Simulation summary

trirutile-type MgTa2O6, scandium dopant on a tantalum site (Sc_Ta), 1 in 8 by DFT (PBEsol) (remark: doubtful: the moment doesn't fit the electron count, so bands are partly filled on this k-mesh) -> total magnetic moment per cell 0.540 Bohr magnetons, maximum local spin moment 0.077 Bohr magnetons
B2NP (Pmc21), (110) slab, 12.5 Å film by r2SCAN meta-GGA -> electron affinity (EA) 4.06 eV